monoclinic SnSi$_{2}$O$_{6}$ (space group C2, #5), point defect v$_{\mathrm{Sn}}^{0}$, 36-atom host supercell / PBEsol / average nearest-neighbor outward relaxation at the defect site 0.031 Å / largest host-atom relaxation distance 0.260 Å
B3 magnesium telluride(110) surface, thickness t = 16.1 Å / HSE06 / valence band maximum below the vacuum level 6.4 eV